Computed values

As1 Mg1 P1 Si1 (space group Cc, #9)
functional: r2SCAN
distance to the next valence band: 0.22 eV

C4H9ClO2S (space group P21/c)
functional: r2SCAN+rVV10
distance to the next valence band: 0.00 eV